MACE-MPA-0 (machine-learned potential) predicts that Ga4Sn3Pb in I-42m (at 1.5 GPa) has an average volume per atom of 23.7 A^3/atom.

DFT (LDA) predicts that NiTiSi<sub>4</sub> in Amm2, No. 38 (P = 2 GPa) has an average volume per atom of 12.6 A^3/atom.

PET-OMAD-S (machine-learned potential) predicts that Ti₂CaBaO₆ in Amm2, #38 ((001) biaxial strain, ε = +1%) has an average volume per atom of 12.3 A^3/atom.

r2SCAN+D3(BJ)-ATM predicts that HfZr<sub>4</sub>O<sub>10</sub> in Immm, No. 71 has an average volume per atom of 10.9 A^3/atom.

HSEsol predicts that AlInO<sub>3</sub> in R32, No. 155 has a calculated VBM–CBM gap of 3.86 eV.

DFT-PBEsol gives GeSi<sub>9</sub> in Cm, No. 8 (-1% [010] uniaxial strain) a conduction-band effective mass of 0.26 mₑ.

HSE06@PBE predicts that zinc-blende GaAs in F-43m has a calculated minimum direct band gap of 0.866 eV. In experiments on it, the band gap is 1.43 eV (bulk).

r2SCAN+D3(BJ) gives CdNaSb in Pnma, No. 62 (-1.2% (100) biaxial strain) a calculated minimum direct band gap of 0.516 eV.